Simulation summary

DFT-r2SCAN predicts that BaCuCO3F2 (P6_3/m, No. 176) has a shortest C–O bond length of 1.28 Å, a shortest Cu–F bond length of 1.89 Å and a shortest Ba–F bond length of 2.88 Å. r²SCAN+rVV10 gives Tl2YScS4 (P2/m) a shortest Sc–S bond length of 2.61 Å, a shortest Y–S bond length of 2.72 Å and a shortest Tl–S bond length of 3.15 Å. DFT-r2SCAN gives IrNi4Ti (C2/m, No. 12) a shortest Ni–Ir bond length of 2.51 Å, a NN Ni–Ni separation of 2.51 Å and a shortest Ti–Ni bond length of 2.55 Å. DFT-r2SCAN gives CdNi4Dy (F-43m, No. 216) a NN Ni–Ni separation of 2.44 Å, a shortest Dy–Ni bond length of 2.88 Å and a shortest Ni–Cd bond length of 2.88 Å. DFT-r2SCAN gives TlK2F5 (Pnma, No. 62) a shortest Tl–F bond length of 2.15 Å and a shortest K–F bond length of 2.63 Å. DFT-r2SCAN gives FeCrVGe (F-43m, No. 216) a shortest Cr–Ge bond length of 2.50 Å, a shortest V–Cr bond length of 2.50 Å and a shortest V–Fe bond length of 2.50 Å. DFT-r2SCAN gives Ga16Pt9Ba2 (Immm, No. 71) a shortest Pt–Ga bond length of 2.50 Å and a shortest Ba–Ga bond length of 3.32 Å. r²SCAN+rVV10 predicts that KCu2RuBr8 (P-1) has a shortest Cu–Br bond length of 2.37 Å, a shortest Ru–Br bond length of 2.44 Å and a shortest K–Br bond length of 3.23 Å. DFT-r2SCAN predicts that Al2CuRh4Mn (P4/mmm, No. 123) has a shortest Rh–Al bond length of 2.57 Å, a shortest Rh–Cu bond length of 2.57 Å and a shortest Mn–Rh bond length of 2.59 Å. r²SCAN+U gives CeTl2KBr6 (P2_1/c, No. 14) a shortest Ce–Br bond length of 2.92 Å, a shortest K–Br bond length of 3.23 Å and a shortest Tl–Br bond length of 3.26 Å. r²SCAN+rVV10 gives RbLaCuSe3 (Cmcm) a shortest Cu–Se bond length of 2.41 Å, a shortest La–Se bond length of 2.96 Å and a shortest Rb–Se bond length of 3.48 Å. DFT-r2SCAN gives GaZr5Sb3 (P6_3/mcm, No. 193) a shortest Zr–Ga bond length of 2.73 Å, a NN Zr–Zr separation of 2.92 Å and a shortest Zr–Sb bond length of 2.98 Å. DFT-r2SCAN gives In2CoLa6C (R-3, No. 148) a shortest La–C bond length of 2.61 Å, a shortest La–Co bond length of 2.74 Å and a shortest La–In bond length of 3.40 Å. DFT-r2SCAN gives Cr3Ga4 (C2/m) a shortest Cr–Ga bond length of 2.55 Å. r²SCAN+rVV10 predicts that C4H2N2NiO5S (P21) has a shortest O–H bond length of 0.99 Å, a shortest C–O bond length of 1.23 Å, a shortest C–N bond length of 1.33 Å, a shortest N–S bond length of 1.62 Å and a shortest Ni–O bond length of 2.00 Å. DFT-r2SCAN gives NiNbZr (P2_1/m, No. 11) a shortest Nb–Ni bond length of 2.61 Å and a shortest Zr–Ni bond length of 2.71 Å. DFT-r2SCAN gives MnSc6As2 (P-62m, No. 189) a shortest Sc–Mn bond length of 2.70 Å and a shortest Sc–As bond length of 2.80 Å. DFT-r2SCAN predicts that Au2CaGe2 (I4/mmm, No. 139) has a shortest Au–Ge bond length of 2.69 Å and a shortest Ca–Au bond length of 3.21 Å. r²SCAN+rVV10 gives Dy2PmCs3Te6 (C2/m, No. 12) a shortest Dy–Te bond length of 3.10 Å, a shortest Pm–Te bond length of 3.16 Å and a shortest Cs–Te bond length of 3.74 Å. DFT-r2SCAN gives RhCaAs (I4/mmm, No. 139) a shortest Rh–As bond length of 2.58 Å and a shortest Ca–Rh bond length of 2.98 Å. DFT-r2SCAN gives BaH2O (P4/nmm, No. 129) a shortest O–H bond length of 0.97 Å, a NN H–H separation of 2.45 Å and a shortest Ba–O bond length of 2.66 Å. DFT-r2SCAN predicts that GaMn3Nb2 (C2, No. 5) has a NN Mn–Mn separation of 2.43 Å, a shortest Mn–Ga bond length of 2.50 Å and a shortest Nb–Mn bond length of 2.87 Å. DFT-r2SCAN predicts that GaIr3 (Imm2, No. 44) has a shortest Ir–Ga bond length of 2.66 Å and a NN Ir–Ir separation of 2.68 Å. DFT-r2SCAN gives PbCa6O8 (Fm-3m, No. 225) a shortest Pb–O bond length of 2.20 Å and a shortest Ca–O bond length of 2.40 Å. DFT-r2SCAN gives ZrTmSb (I4/mmm, No. 139) a NN Zr–Zr separation of 3.00 Å, a shortest Zr–Sb bond length of 3.07 Å and a shortest Tm–Sb bond length of 3.08 Å. DFT-r2SCAN predicts that Zn4Fe3 (P6_3/m, No. 176) has a NN Fe–Fe separation of 2.45 Å and a NN Zn–Zn separation of 2.61 Å. DFT-r2SCAN gives delafossite CuSmO2 a shortest Cu–O bond length of 1.80 Å and a shortest Sm–O bond length of 2.35 Å. DFT-r2SCAN gives NiCr4Ti9 (P6_3/mmc, No. 194) a shortest Ti–Ni bond length of 2.40 Å, a NN Cr–Cr separation of 2.49 Å and a shortest Ti–Cr bond length of 2.64 Å. DFT-r2SCAN predicts that CdLaK2F8 (Pmmm, No. 47) has a NN F–F separation of 1.98 Å, a shortest Cd–F bond length of 2.27 Å, a shortest La–F bond length of 2.43 Å and a shortest K–F bond length of 2.59 Å. DFT-r2SCAN gives Al12Rh4Ca3 (P6_3/mmc, No. 194) a shortest Rh–Al bond length of 2.38 Å and a shortest Ca–Al bond length of 2.96 Å. DFT-r2SCAN predicts that Ni2Sc6Te (Immm, No. 71) has a NN Ni–Ni separation of 2.48 Å, a shortest Sc–Ni bond length of 2.48 Å and a shortest Sc–Te bond length of 2.89 Å. r²SCAN+rVV10 predicts that Ba5P2O (Pnma, No. 62) has a shortest Ba–O bond length of 2.56 Å and a shortest Ba–P bond length of 3.19 Å.